## corundum (aluminum(III) oxide), vacancy-C pair (V_O–C_O), charge +1, spin 1/2, about C1 symmetry, nucleus: C with 4 Al at 1.87 to 2.08 Å, part of the defect and with the most spin
DD-PBE0 on HSE06 geometries results
isotropic ¹³C hyperfine coupling a: 42.1 MHz
axial ¹³C hyperfine coupling b (A∥ = a + 2b): 65.7 MHz
net spin on the atom (in its Voronoi cell): 0.754 electrons

## adsorbed Sb cluster of size n = 4 on Ru(0001), lowest form found, unreacted with the surface
DFT (PBEsol) results
remark: the same calculation in r2SCAN+rVV10 missed its lab check; a larger cell may hold a lower, longer shape
binding energy per atom against isolated adatoms (positive if bound): 0.05 eV
energy to detach one atom as an isolated adatom: 0.00 eV
binding energy per atom against free atoms (positive if bound): 4.96 eV
energy to split into adsorbed clusters of 2 and 2 atoms: 0.03 eV

## a free-standing (101) film of 5 cation layers cut from tetragonal (P42/nmc) HfO2, indexed on a 3.6 × 3.6 × 5.2 Å cell, with 4 H2O taken up on each face per 45 Å² cell
PBEsol on r²SCAN+rVV10 geometries results
remark: not checked against measurements; it may have no barrier to the lower form; some molecules are loosely bound and turn easily; sensitive to the arrangement of H; only metastable
magnitude of the difference between its faces' vacuum levels: 0.21 eV

## AlN (wurtzite), Sc content 41.7% of all cation sites, adjacent basal planes filled in turn by Sc, stress-free, Al28Sc20N48 cell, single domain
DFT-LDA results
piezoelectric constant d33: 17.9 pm/V
piezoelectric constant d31: -7.2 pm/V
piezoelectric constant d15: -4.8 pm/V
piezoelectric constant d33,f of a clamped film (along c): 8.85 pm/V